Simulation summary

HSEsol gives TmLa$_2$O$_4$I (space group No. 123) a magnetic moment of 0.25 μB/atom.
hybrid DFT (HSE06) gives Ba$_2$ZnSeO$_6$ (space group No. 225) (+1.2% isotropic strain within the (001) plane) a calculated lowest direct band-gap energy E$_{dir}$ of 1.393 eV, a strain-induced change in total energy of 0.983 meV atom⁻¹ and an average in-plane stress (tensile positive) of 1.119 GPa.
rVV10 gives SrSb$_2$O$_4$ (space group No. 12) an average electron effective mass of 0.84 m0.
MACE-MPA-0 (machine-learned potential) predicts that LiCa$_2$AlO$_4$ (space group No. 121) (remark: doubtful: it relaxed to a cell whose proportions differ from the given one's by over 8%) has a ΔH$_f$ of -2.83 eV atom⁻¹.